compound, case, theory, remark, calculated mean energy of the majority-spin In s level in the gap above the valence band edge [eV], calculated bottom of the majority-spin In s level in the gap above the valence band edge [eV], calculated upper edge of the majority-spin In s in-gap level relative to the VBM [eV], percent occupancy of the majority-spin In s level in the forbidden gap [%], In-projected weight of the majority-spin In s level within the bandgap [%]
cubic ZnS (F-43m) with In on 6.25% of the Zn sites (1.6×10²¹ cm⁻³), "periodic array of neutral dopants, at the undoped r2SCAN lattice, no spin-orbit coupling", TASK on r2SCAN geometries, not checked against measurements, 2.80, 2.67, 2.84, 100, 37